DFT results

r2SCAN meta-GGA predicts that Mg3Rh2PdIn3 [P-62m] has a density of electronic states g(E) within roughly 0.4 eV on either side of the Fermi level of 0.421 states/eV per atom.

r2SCAN meta-GGA gives NbWMo2C2 [P21] a density of electronic states g(E) within roughly 0.4 eV on either side of the Fermi level of 0.475 states/eV per atom.

r2SCAN+rVV10 predicts that a Si-for-In substitution (Si_In) (site 8 of 8) in intermetallic Mg2In4Ga [#1] (1 in 16) has a density of electronic states g(E) within roughly 0.4 eV on either side of the Fermi level of 0.386 states/eV per atom.

DFT-LDA gives an As-for-Sn substitution (As_Sn) in intermetallic Hf3Zr3MnSn2 [#189] (16.7% As) a density of electronic states g(E) within roughly 0.4 eV on either side of the Fermi level of 1.021 states/eV per atom.

DFT (PBEsol) gives a neutral vacancy on the Mn sublattice (V_Mn) in intermetallic Mn2Pd9Ag [#123] (48-atom cell) a density of electronic states g(E) within roughly 0.4 eV on either side of the Fermi level of 0.990 states/eV per atom, a spin polarisation in the vicinity of the Fermi level of 3.78 %, a net magnetic moment of the simulation cell (spin only) of 34.14 μ_B and a highest spin magnetic moment among all atomic sites of 3.956 μ_B.

HLE17 gives a neutral Pt vacancy (next to 3 Co, 1 Ni and 8 Pt) in Co2Pt6Ni [Fmmm] (27-atom cell) a density of electronic states g(E) within roughly 0.4 eV on either side of the Fermi level of 0.711 states/eV per atom, a spin polarisation in the vicinity of the Fermi level of -41.28 %, a net magnetic moment of the simulation cell (spin only) of 19.89 μ_B and a highest spin magnetic moment among all atomic sites of 2.180 μ_B.

DFT (PBEsol) predicts that a neutral Mg antisite on the Sc site (Mg_Sc) (site 1 of 2) in Mg3Sc6O (magnesium scandium oxide) [#166] (40-atom cell) has a density of electronic states g(E) within roughly 0.4 eV on either side of the Fermi level of 1.269 states/eV per atom.

HSE06 hybrid DFT predicts that an Ag-for-Zn substitution (Ag_Zn) in intermetallic Ti2TaZn6 [#191] (1 in 18) has a density of electronic states g(E) within roughly 0.4 eV on either side of the Fermi level of 0.499 states/eV per atom.

DFT (PBEsol) predicts that a neutral vacancy on the Ni sublattice (V_Ni) in IrNi3Si4 (iridium nickel silicide) [#146] (32-atom cell) has a density of electronic states g(E) within roughly 0.4 eV on either side of the Fermi level of 0.314 states/eV per atom.

r2SCAN+D3(BJ) predicts that ZrTiSe4 (zirconium titanium selenide) [#10] has a density of electronic states g(E) within roughly 0.4 eV on either side of the Fermi level of 0.186 states/eV per atom.

r2SCAN meta-GGA predicts that a Zn-for-Ni substitution (Zn_Ni) in intermetallic Sc3Ru2Ni [#123] (1 in 4) has a density of electronic states g(E) within roughly 0.4 eV on either side of the Fermi level of 0.472 states/eV per atom.

r2SCAN meta-GGA predicts that a neutral interstitial C atom (C_i) in intermetallic Y4Zn3Al [#47] (32-atom cell) has a density of electronic states g(E) within roughly 0.4 eV on either side of the Fermi level of 0.684 states/eV per atom.